Q: What does DFT-r2SCAN give for NiSi [Pmmn] (sheared by +1.12% between the [001] and [010] axes)?
A: The ⟨dNN⟩ is 2.333 Å, the distance from silicon to the closest atom in its first coordination shell is 2.333 Å and the largest Si–ligand distance in the first coordination shell is 2.379 Å.

Task: estimate the DFT-PBEsol result for TiW2CrN2 [P4mm].
Answer: density of states N(E) averaged over approximately EF ± 0.2 eV 0.321 states/eV per atom

Q: What does SevenNet-0 (machine-learned potential) give for RbLiMgSe2 [I-4m2] (remark: without LO-TO splitting)?
A: The top zone-centre optical mode is 311 cm^-1.

Q: What does TASK give for C6H4BCl3N2Se [C2/m] (at 6 GPa)?
A: The computed minimum vertical band gap is 1.575 eV.

Q: What does HSE06+BSE give for TiMg₆O₈ [Fm3̄m]?
A: The lowest direct exciton binding energy is 2.131 eV, the E_opt (first bright exciton) is 3.560 eV and the RI at 589 nm (incl. excitons) is 1.849.

Task: estimate the DFT-HSE06 result for Ga₂AuPSe₂ [I4̄m2] (fixed AgGa₂PSe₂ cell).
Answer: onset of the high-absorption region (α ≥ 10/μm) 1.846 eV, R at 589 nm 29.53 %, 589 nm refractive index 3.214, k at 589 nm 0.697, 193 nm refractive index 2.393 and k at 193 nm 1.932

Task: estimate the MN12-SX result for ZnCoRhTa [F4̄3m].
Answer: computed E_gap 0.00 eV

Task: estimate the DFT (LDA) result for PdNiCo₂ [P4/nmm] (remark: without LO-TO splitting).
Answer: top zone-centre optical mode 283 cm^-1